TiSn₂S₂Se₄ (#164), substitutional phosphorus on the selenium site (PSe) (next to 3 Ti), sublattice concentration 1/16; HSE06+D3(BJ) (remark: doubtful); total spin magnetic moment of the cell 0.000 μ_B; largest local magnetic moment (spin contribution) 0.000 μ_B
NiAs-type AlAs, substitutional nitrogen on the arsenic site (NAs), sublattice concentration 1/24; DFT-PBEsol; DOS near EF (about ±0.4 eV) 0.233 states/eV per atom
Ga₆AlAs₄Sb₃ (#8); DFT (LDA); computed occupied-unoccupied gap 0.000 eV
Co8FeRu5Ni2 (I-42m); hybrid DFT (HSE06); magnetization M 1.7 μB per atom
Pd₉AuSn₂ (#123); DFT (r2SCAN); lattice parameter along the a axis 4.016 Å; c-axis lattice parameter 11.81 Å
Pt₅AgZn₆ (#65); PET-OMAD-S (machine-learned potential); lowest optical phonon frequency at Γ (imaginary shown as negative) 69.07 1/cm
TiIrO4 (I41md); r2SCAN+rVV10 (remark: doubtful: it includes the strain energy of another functional's geometry); formation enthalpy -2.1 eV per atom
CrAs₂ (#34), substitutional sulfur on the arsenic site (SAs), sublattice concentration 1/24; DFT (r2SCAN); substitution energy E_sub -0.7 eV
ZrTi₂Te₆ (#162); r2SCAN+rVV10; lattice parameter along the a axis 6.702 Å; c-axis lattice parameter 6.630 Å; theoretical density 6.134 g/cm^3; average nearest-neighbor distance 2.798 Å; average interlayer spacing 6.630 Å
FeNb₂S₆, freestanding sheet; hybrid DFT (HSE06); largest local magnetic moment (spin contribution) 3.005 μ_B
HfSnTe4 (Cmc21), neutral Xe interstitial, 36-atom cell, from the pure elements; PET-MAD-S 1.6 (machine-learned potential) (remark: doubtful: it includes the strain energy of another functional's geometry); formation energy 3.3 eV
Co4Ni6CuRu (I4/mmm); MS0; DOS near EF (about ±0.4 eV) 0.757 states/eV per atom; near-EF spin polarization -35.87 %; largest local magnetic moment (spin contribution) 1.984 μ_B
Ag₂MnAlS₄ (#82), neutral silver monovacancy (VAg) (site 2 of 2), simulation box of 32 atoms; PBEsol+DMFT; largest long-lived d-shell local moment in the paramagnetic state 4.120 μ_B; max. instantaneous d moment 4.228 μ_B
Si2SSe3 (Cm), Cl substituting for Se (site 3 of 3), 1 in 18; DFT (LDA); computed max. energy gap near EF 1.614 eV; computed occupied-unoccupied gap 0.053 eV
LaCo₂Ga₅ (010) (#71), 10.2 Å thick; DFT-PBEsol; workfunction 4.1 eV
ZrAu₃Al₂ (#194), substitutional platinum on the gold site (PtAu) (11-fold site), sublattice concentration 1/18; DFT-PBEsol; DOS near EF (about ±0.4 eV) 0.421 states/eV per atom
wolframite-type NiMoO₄, substitutional silicon on the molybdenum site (SiMo), sublattice concentration 1/4; DFT (r2SCAN) (remark: not the ground state); total spin magnetic moment of the cell 6 μ_B; largest local magnetic moment (spin contribution) 1.545 μ_B
MgGa₂Te₄ (#166), freestanding sheet, 2L; HISS; conduction band minimum below the vacuum level 4.1 eV
BaIrGe (P213), (001) surface, 6.7 Å film; DFT (r2SCAN); average nearest-neighbor distance 2.567 Å; z_max − z_min of the slab's atomic positions 5.567 Å; closest atom–atom distance 2.314 Å
Ge₂Si₃ (110) (#15), H-capped slab of thickness 14.0 Å; MS-PBEl; ionization potential 4.7 eV
BaMgCu (#129), neutral magnesium monovacancy (VMg), relative to the pure elements, supercell of 24 atoms; WC (remark: doubtful: it relaxed to a cell whose proportions differ from the given one's by over 8%); formation energy 1.4 eV
Zn₃CdGa₂N₂O₄ (#1); SevenNet-l3i5 (machine-learned potential); formation enthalpy -1.0 eV per atom
Co₂CuSn₄ (10-11) (#166), 3.5 Å thick; PBEsol+DMFT; largest long-lived d-shell local moment in the paramagnetic state 0.343 μ_B; max. instantaneous d moment 1.420 μ_B; quasiparticle mass renormalisation 1.418
Al₇P₃As₄ (#1), neutral aluminum monovacancy (VAl) (site 6 of 7), simulation box of 28 atoms; DFT (r2SCAN) (remark: doubtful: the moment doesn't fit the electron count, so bands are partly filled on this k-mesh); total spin magnetic moment of the cell 2.331 μ_B; largest local magnetic moment (spin contribution) 0.321 μ_B
Ti₆Sn₂O (#225); SevenNet-l3i5 (machine-learned potential); lowest optical phonon frequency at Γ (imaginary shown as negative) 98.27 1/cm
α-Li₂O (311), 18.0 Å thick; DFT (r2SCAN); ionization potential 4.3 eV
HfTa₅C₅ (#12), neutral nitrogen interstitial defect (Nᵢ), relative to the pure elements, supercell of 33 atoms; DFT (r2SCAN); formation energy -1.7 eV
Sc₃ZnAl₂ (#123); SevenNet-l3i5 (machine-learned potential) (remark: doubtful: it relaxed to a cell whose proportions differ from the given one's by over 8%); C44 42.80 GPa; Poisson's ratio (Voigt–Reuss–Hill average) 0.352; longitudinal sound velocity vl (polycrystalline) 5.554 km/s; speed of sound (shear waves, polycrystal) 2.652 km/s; ΘD (elastic) 332.9 K
Al₅GaNP₃As₂ (#6); GFN1-xTB (tight binding); bulk modulus B 69 GPa
θ-Al₂Cu (#140), substitutional lithium on the aluminum site (LiAl), 3.12% Li substitution; hybrid DFT (HSE06); DOS near EF (about ±0.4 eV) 0.281 states/eV per atom
Zr3Nb2MoN6 (P-6m2), O substituting for N (site 2 of 3), 16.7% O; PBEsol+DMFT; largest long-lived d-shell local moment in the paramagnetic state 0.126 μ_B; max. instantaneous d moment 1.679 μ_B
Co2HfSi2 (I4/mmm), Cu substituting for Co, 1 in 10; SevenNet-0 (machine-learned potential); substitution energy E_sub 0.9 eV